{"compound": "amorphous SiO2 with 4.1 OH/nm²", "system": "reaction O-[C3H9Si]* + InCp → O-In* + [C3H9Si]C5H5 (InCp = (cyclopentadienyl)indium) at a full inhibitor layer of (dimethylamino)trimethylsilane (bound by SiMe3(NMe2) + H* → SiC3H9* + C2H7N; 2.8 per nm²), less one molecule per cell,, 1.45 nm² supercell", "method": "r2SCAN+rVV10", "remark": "not checked against measurements; one patch of a glass that a learned potential made; the slab has a lower form", "transition-state energy (relative to the separated reactants) [eV]": 2.06, "activation barrier (from the adsorbed state) [eV]": 2.64, "reaction energy (from the separated reactants to the adsorbed products) [eV]": 0.59, "reaction energy (from the separated reactants to the separated products) [eV]": 1.38}
{"compound": "HfCp(NMe2)3 adsorbed on bare CoSi2(111), ending in a Si-Co-Si trilayer", "system": "coverage 0.91 per nm², intact", "method": "r2SCAN+rVV10", "deformation energy of the surface [eV]": 0.28, "deformation energy of the adsorbate [eV]": 3.87, "interaction energy of the deformed adsorbate and surface [eV]": -6.37, "nonlocal dispersion term of the adsorption energy [eV]": -1.27}
{"compound": "F-transfer step from adsorbed RuF2 to the Ru(0001) surface, RuF2* → RuF* + F*", "method": "rev-vdW-DF2", "remark": "this method puts whole depositions too far uphill", "reaction energy (each species adsorbed separately) [eV]": -0.41}
{"compound": "amorphous Ta2O5 with 4.7 OH/nm²", "system": "reaction O-H* + MoCl5 → O-MoCl4* + HCl at a full inhibitor layer of butanethiol (bound by BuSH + OH* → C4H9S* + H2O; 3.1 per nm²), 1.27 nm² supercell", "method": "r2SCAN+rVV10", "remark": "not checked against measurements; from a constrained structure, not a true saddle; one patch of a glass that a learned potential made; the reference layer relaxed to a lower form; the slab has a lower form", "activation barrier (from the adsorbed state) [eV]": 0.89}
{"compound": "monoclinic HfO2", "space_group": "P21/c", "system": "Rh on Hf's site, net spin 0 μB at charge -3 and 1 μB at charge -4, in a metastable form at charge -3", "method": "DD-r2SCAN", "remark": "a lower electronic state was found; one charge is never the lowest (negative U); such values missed their lab check", "vertical photoionization energy (electron release from charge -4) [eV]": 2.87}
{"compound": "amorphous hydrogenated silicon carbide (a-SiC:H) containing 42 at.% hydrogen (Si40C44H60 model)", "system": "reaction Si-Si + HF → Si-F + H-Si of one molecule with one Si-Si bond, at one 2.49 Å bond picked for a low product, with the attacked Si bonded to 1 H, 2 C and 1 Si, and the leaving Si to 3 C and 1 Si at angles of 98°, 107° and 135° to the bond", "method": "rev-vdW-DF2 on r2SCAN+rVV10 geometries", "remark": "not checked against measurements; the glass is a bond-switching model", "energy of the molecule beside the bond before it reacts (relative to the free gas and the empty glass) [eV]": -0.27}
{"compound": "monoclinic ZrO2", "space_group": "P2_1/c", "system": "iron replacing zirconium (Fe_Zr), charge +2, spin 3, about C1 symmetry, nucleus: O with 1 Fe at 1.80 Å and 2 Zr at 2.18 to 2.21 Å, 1.8 Å from the atom with the most spin", "method": "HSE06", "net p spin on the atom (in its PAW sphere) [electrons]": 0.101}
{"compound": "tetragonal (P42/nmc) phase of ZrO2 doped with Ba on 3.12% of cation sites, with 1.56% of the O sites vacant for charge compensation", "system": "Zr31BaO63 SQS supercell, one configuration, matched to the polar phase's (111) plane at -2% biaxial strain, own lowest-energy orientation", "method": "PBEsol", "remark": "not checked against measurements; the tetragonal cell is distorted, and is tetragonal only on average", "shortest edge of the pseudocubic cell [Å]": 5.094, "middle edge of the pseudocubic cell [Å]": 5.097, "longest edge of the pseudocubic cell [Å]": 5.211}
{"compound": "a-In–Ga–Zn–O with cation ratio In:Ga:Zn = 1:3:2", "system": "Zn atom (bonded to 4 O; to 5 O without the defect; 3.04 Å from the defect) at interstitial H (charge +1; as a hydroxyl; nearest metals Zn at 2.4 Å, Zn at 2.5 Å, In at 2.6 Å, Zn at 2.7 Å and Zn at 3.0 Å)", "method": "r2SCAN", "remark": "such values missed their lab check; a learned potential made the glass", "quadrupole coupling C_Q of ⁶⁷Zn [MHz]": -28.7, "field-gradient asymmetry η": 0.28}
{"compound": "otherwise H-covered AlN(0001)", "system": "reaction H2(g) + C2H5* → H* + C2H6(g) (exchange with a surface group; the molecule's H atom bonds to the surface group's C atom, and the rest of the molecule stays on the surface) at a surface Al atom, H on three top atoms in four, a neighbouring Al bears H, 1.00 nm² cell", "method": "HSE06-D3(BJ)//r2SCAN+rVV10", "remark": "not checked against measurements; the saddle covers only part of the step", "activation barrier (from the adsorbed state) [eV]": 1.09, "transition-state energy (relative to the separated reactants) [eV]": 0.69, "reverse barrier (from an intermediate) [eV]": 1.24}
{"compound": "reaction 3 Rh(acac)3(g) + 2 Si2H6(g) → Rh3Si4(s) + 9 CH3CCH(g) + 9 CH2CO(g) + 3/2 H2(g) + 9 H2O(g)", "system": "acac: acetylacetonate", "method": "optB88-vdW//rev-vdW-DF2", "remark": "this method missed its lab check, putting depositions too far uphill", "electronic reaction energy [eV]": 23.26, "reaction free energy with each gas at 1 bar (200 °C) [eV]": 3.02, "reaction free energy with each gas at 1 bar (300 °C) [eV]": -0.86, "reaction free energy with each gas at 1 bar (400 °C) [eV]": -4.69}
{"compound": "the reaction Mo(CH2CHCHCH2)2* → Mo(CH2CHCHCH2)(CH2CHCHCH)* + H* on Mo(110)", "method": "rev-vdW-DF2", "remark": "this method puts whole depositions too far uphill", "reaction energy (each species adsorbed separately) [eV]": -0.42}
{"compound": "16-formula-unit anatase TiO2 cell containing 1 Mg_Ti and 2 F_O", "system": "lowest in energy of the arrangements tried, relaxed to σij = 0, C2 space group, ideal anatase frame with a ≤ b, one domain, fixed-strain response at 0 K", "method": "PBEsol", "remark": "the same calculation in r2SCAN+rVV10 missed its lab check", "permittivity between fields of ±1 MV/cm (along b)": 62.7, "polarization induced by 1 MV/cm (along b, in the stiffer sense) [μC/cm²]": 5.42, "energy density stored at 1 MV/cm (along b, in the stiffer sense) [J/cm³]": 2.67, "polarization induced by 1 MV/cm (along b, in the softer sense) [μC/cm²]": 5.50, "energy density stored at 1 MV/cm (along b, in the softer sense) [J/cm³]": 2.70}
{"compound": "NiSi", "space_group": "Pnma", "system": "MnP-type, b < a < c, (101)[010] shear, all other stress components relaxed", "method": "r2SCAN", "distance between the Ni-Ni neighbours that the load stretches most (at 11.4% shear strain) [Å]": 2.921}
{"compound": "Co3O4", "space_group": "Fd-3m", "method": "optB88-vdW//rev-vdW-DF2", "remark": "not checked against measurements; open d shells are described poorly without a U", "harmonic free energy of formation at 200 °C (from solid Co and O2 gas at 1 bar) [eV/atom]": -0.990, "harmonic free energy of formation at 300 °C (from solid Co and O2 gas at 1 bar) [eV/atom]": -0.933, "harmonic free energy of formation at 400 °C (from solid Co and O2 gas at 1 bar) [eV/atom]": -0.877}
{"compound": "an isolated pair of neutral Cr and As atoms", "system": "lowest electronic state found, relative to the separate atoms", "method": "scalar-relativistic LDA", "remark": "not checked against measurements", "interaction energy (2 Å apart) [eV]": -2.854, "interaction energy (2.2 Å apart) [eV]": -3.083}
{"compound": "a-In–Ga–Zn–O with cation ratio In:Ga:Zn = 5:1:6", "system": "In atom (with a share of the trapped electrons; neighbours O at 2.16, 2.19 and 2.21 Å; nearest metal Zn at 2.64 Å; 3.49 Å from the defect) at interstitial H (charge -1; as a hydroxyl; nearest metals Zn at 2.4 Å, Zn at 2.5 Å, Zn at 2.5 Å, Ga at 2.7 Å and In at 2.8 Å)", "method": "r2SCAN", "remark": "a learned potential made the glass; it may ionize in a larger cell; metals trap two of the electrons, and in HSE06 such forms are almost never as stable as charge +1; includes a lasting rearrangement of the glass", "gain of s electrons in the atom's sphere (relative to the same atom without the defect)": 0.25}
{"compound": "homogeneous gas-phase protolytic reaction between RhH(CO)4 and HI producing RhI(CO)4 and H2", "method": "transition-state theory with Eckart tunneling on CCSD(T)//ωB97X-D3(BJ)", "remark": "the same calculation in ωB97M-V missed its lab check on rates; its basis overbinds saddles with such heavy atoms, so the barrier is probably too low", "log10 of the rate constant in cm³ molecule⁻¹ s⁻¹ (100 °C, high-pressure limit)": -29.4, "log10 of the rate constant in cm³ molecule⁻¹ s⁻¹ (200 °C, high-pressure limit)": -25.8, "log10 of the rate constant in cm³ molecule⁻¹ s⁻¹ (300 °C, high-pressure limit)": -23.5, "log10 of the rate constant in cm³ molecule⁻¹ s⁻¹ (400 °C, high-pressure limit)": -21.8}
{"compound": "β-Si3N4(0001) with 6.0 NH2 and 6.0 NH per nm²", "system": "etch step (*N)SiF3 + MeOH(g) → *NH + SiF3(OCH3)(g) (MeOH breaking the last Si-N back bond; once the site has reacted with 2 HF; the site also has a dative bond), 1.50 nm² cell", "method": "transition-state theory on HSE06-D3(BJ)//r2SCAN+rVV10 with a ωB97M-V cluster correction", "remark": "r2SCAN+rVV10 missed its lab check on barriers; the reference surface relaxed to a lower form", "log10 of the rate of crossing the barrier in s⁻¹ (from the gas at 1 Torr, per free site, 25 °C)": -7.8, "log10 of the rate of crossing the barrier in s⁻¹ (from the gas at 1 Torr, per free site, 250 °C)": -4.2, "log10 of the rate of crossing the barrier in s⁻¹ (from the gas at 1 Torr, per free site, 600 °C)": -2.0, "log10 of the rate constant of crossing the barrier in s⁻¹ (from the adsorbed state, 25 °C)": -5.8, "log10 of the rate constant of crossing the barrier in s⁻¹ (from the adsorbed state, 250 °C)": 1.3, "log10 of the rate constant of crossing the barrier in s⁻¹ (from the adsorbed state, 600 °C)": 5.1}
{"compound": "4H-SiC", "system": "fluorine replacing carbon complexed with a silicon-site vacancy (F_C–V_Si), Si at the h site, C at the k site, total moment 1 μB for q = -2 and 0 μB for q = -3, metastable geometry for q = -3", "method": "HISS", "remark": "such values missed their lab check", "relaxation energy (charge -2, from the geometry of charge -3) [eV]": 0.49, "Huang Rhys factor (charge -2, from the geometry of charge -3)": 7.5, "effective phonon energy (charge -2, along the -2/-3 configuration coordinate) [meV]": 59, "relaxation energy (charge -3, from the geometry of charge -2) [eV]": 0.51, "Huang Rhys factor (charge -3, from the geometry of charge -2)": 7.6, "effective phonon energy (charge -3, along the -2/-3 configuration coordinate) [meV]": 62}
{"compound": "Σ43 (335)[1-10] symmetric tilt grain boundary in diamond-cubic Si", "method": "HSE06", "remark": "not checked against measurements; may depend on the cell's size", "grain boundary energy [J/m²]": 0.375}
{"compound": "antiparallel bilayer of WS2 on MoS2 in AbA AcA stacking", "system": "atomic planes listed from the bottom, A/B/C for anions, layers strained to share one in-plane unit cell", "method": "rev-vdW-DF2", "remark": "not checked against measurements", "electrostatic potential step (vacuum above minus below) [mV]": 16.4}
{"compound": "ZnCl2 adsorbed on amorphous InGaZnO4 with 6.9 OH per nm²", "system": "coverage 0.86 per nm², intact", "method": "r2SCAN+rVV10", "remark": "one small patch, and a learned potential made the glass; the surface is metastable, as it has a lower form; a bond of the surface opens", "net Bader charge on the adsorbate [e]": -0.07, "vacuum level shift on adsorption [eV]": 0.28}
{"compound": "bare Rh(111) surface", "system": "C atom (bonded to 2 H and O, and to Rh of the surface) of intact adsorbed HCHO, surface coverage 1.01 nm⁻²", "method": "RPBE ΔSCF on r2SCAN+rVV10 geometries", "remark": "not checked against measurements", "core-level C 1s binding-energy shift (relative to C bonded to 2 H and O in gaseous HCHO, after adding the adsorbate-free surface's work function) [eV]": -5.11}
{"compound": "dissociative electron attachment to gas-phase RhF2(OH) forming OH⁻ and RhF2", "method": "B2GP-PLYP-D3(BJ)//ωB97X-D3(BJ)", "remark": "not checked against measurements", "thermochemical threshold energy at 0 K [eV]": 0.27}
{"compound": "first intermediate in the aqueous cleavage of the Si-Ge bond of Si(GeH3)(OH)2-GeH3 (a cluster model of SiGe) by OH⁻ with N(CH3)4⁺", "system": "3 further explicit waters, etchant at 1 mol/L, its parts already together, associative path; at this point: adduct", "method": "B3LYP-D4/C-PCM", "Si-Ge distance (bond to the leaving group) [Å]": 2.606}
{"compound": "a Si dangling bond (backed by two Si and one O) near the interface of HfO2 on Si(001)", "system": "0.4 Å into the Si from interface 1, the upper (001) face of Si against HfO2, total charge 0, reaction: Si• + HF → Si-F + H", "method": "HSE06 + transition-state theory with a kT/h prefactor", "remark": "one path at one site in one model; the released atom ends up bonded, not free; an end point may not be fully relaxed; more than one step, with one saddle converged; not checked against measurements", "log10 of the zero-point-corrected reverse rate per second (at 125 °C)": -3.7, "log10 of the zero-point-corrected reverse rate per second (at 400 °C)": 3.3}
{"compound": "SiH3Cl on θ = 0.25 ML O (fcc hollows, 2×2) on Ir(111)", "system": "molecularly adsorbed at 0.98 per nm²", "method": "r2SCAN+rVV10", "remark": "not checked against measurements; at best metastable, as a reacted form is lower in r2SCAN+rVV10", "adsorption energy (negative if bound) [eV]": -0.73}
{"compound": "a-In-Zn-O (cation ratio In:Zn = 1:1)", "system": "In atom (bonded to 5 O at 2.02 to 2.18 Å), quenched sample no. 1, free of defects", "method": "r2SCAN with semicore states", "remark": "such values missed their lab check, which had only other elements; a learned potential made the glass", "quadrupole coupling C_Q of ¹¹⁵In [MHz]": 166}
{"compound": "bare α-Al2O3(0001)", "system": "etch step *OH + *OH → *O + H2O(g) (H2O forming from OH and a neighbouring OH; once the site has reacted with 2 HBr), 1.37 nm² cell", "method": "HSE06-D3(BJ)//r2SCAN+rVV10", "computed gap of the thin slab with its surface states (at the transition state) [eV]": 4.99, "computed gap of the thin slab with its surface states (after the step, with any gaseous product gone) [eV]": 4.77, "highest occupied level of the slab (after the step, with any gaseous product gone, relative to vacuum) [eV]": -7.35, "lowest unoccupied level of the slab (after the step, with any gaseous product gone, relative to vacuum) [eV]": -2.58}
{"compound": "aqueous equilibrium [TaO(OH)4(H2O)]⁻ + C6H6O2 ⇌ [TaO(C6H4O2)(OH)2(H2O)]⁻ + 2 H2O", "system": "ligand, in any protonation state: catecholate", "method": "ωB97M-V/SMD//B3LYP-D4 with no outer waters", "remark": "not checked against measurements, and ωB97M-V/SMD's mean absolute error on binding constants is 8.1 log units", "log10 of the equilibrium constant at 25 °C": 9.0, "standard Gibbs energy of reaction at 25 °C [kJ/mol]": -51.3}
{"compound": "gas-phase dissociative ionization e⁻ + BCl2(NMe3) → BCl2⁺ + NMe3 + 2 e⁻", "method": "PBE0-D3(BJ)//ωB97X-D3(BJ)", "remark": "not checked against measurements", "thermochemical threshold energy at 0 K [eV]": 8.91}